According to PBEsol, wurtzite Al₀.₆₇Sc₀.₃₃N with 12.5% Be on the cation sublattice compensated by V_N on 4.17% of N sites (zero stress, one Al₂₆Sc₁₆Be₆N₄₆ SQS supercell, coherent switching path through the planar layered-hexagonal structure) (remark: not checked against measurements) has a transition-state energy for polarization switching, relative to the initial polar state of 84.5 meV per formula unit, a relative energy of the reversed state (initial state = 0, dopants not redistributed) of 32.9 meV per formula unit and a ½ΔP on switching, c-axis component of 92.3 μC/cm². According to HSE06 on r2SCAN+rVV10 geometries, monoclinic Hf₀.₅Zr₀.₅O₂, space group P21/c, doped with scandium (18.8% of cation sites) and containing 4.69% compensating oxygen vacancies (fully relaxed, single Hf₁₃Zr₁₃Sc₆O₆₁ SQS) (remark: not checked against measurements) has a calculated VBM–CBM gap (counting any defect levels) of 5.10 eV. At the HSE06 on r2SCAN geometries level, an O atom (bonded to 1 In and 3 Zn at 1.95 to 2.25 Å) in amorphous In-Zn-O with In:Zn = 1:2 (undefected host, quenched structure no. 1) (remark: such values missed their lab check; a learned potential made the glass) shows a nuclear quadrupole coupling constant C_Q of ¹⁷O of -3.47 MHz. At the scalar-relativistic r2SCAN level, an isolated pair of neutral Mn and Bi atoms (lowest electronic state found) shows a HOMO energy at 2.4 Å of -4.07 eV. At the optB88-vdW//rev-vdW-DF2 level, the dissociation of Si(CH₃)₃(OC(CH₃)(CHC(CH₃)(O)))* into acac* and Si(CH₃)₃* on the Ru(0001) surface (acac: acetylacetonate) (remark: not checked against measurements) shows a reaction energy at infinite separation of the adsorbed species of 0.10 eV. According to optB88-vdW//PBE0-D3(BJ), the gas-phase reaction Al(iPr-amd)(CH3)2 → Al(iPr-amd)(CH3) + CH3 (iPr-amd: N,N'-diisopropylacetamidinate) (remark: not checked against measurements) has a reaction enthalpy at 298 K of 339.1 kJ mol⁻¹. At the LAK on r2SCAN geometries level, 3C-SiC:Bi (F-43m, [Bi] = 1.5×10²¹ cm⁻³, 3.12% of Si sites) (periodic neutral impurities, r2SCAN lattice of the undoped host, spin-orbit coupling neglected) (remark: not checked against measurements) shows a Fermi level position above the conduction band edge of the undoped host in the rigid-band approximation (RBA) at the same electron count of 0.627 eV and a N(E_F) of the undoped host with rigid bands filled to the same electron concentration of 4e+21 per eV per cm³. According to ωB97M(2)//PBE0-D3(BJ), the gas-phase reaction [B(SMe)3]2 → 2 B(SMe)3 (remark: not checked against measurements; the dimer is a loose pair) has a ΔH_298K of dissociation of 32.9 kJ mol⁻¹.